Calculated properties

crystal	symmetry	method	G-modulus [GPa]	E [GPa]
osmium ditelluride (OsTe$_{2}$)	Pnma, orthorhombic	r2SCAN	73	183